Calculated properties

HSE06 gives the Fe(B) defect in boron nitride in F-43m (charge -1, spin 2, about D2d symmetry, nucleus: N with 3 B at 1.50 to 1.51 Å and 1 Fe at 1.84 Å, 1.84 Å from the atom with the most spin, mean of 4 alike) a nitrogen-14 hyperfine interaction tensor eigenvalue closest to zero of -0.56 MHz, an intermediate-magnitude principal value of the ¹⁴N hyperfine tensor of -0.92 MHz, a ¹⁴N HFC tensor principal value of greatest magnitude of 2.52 MHz and a part of the ¹⁴N hyperfine constant a_iso due to core-electron spin polarization of -0.98 MHz.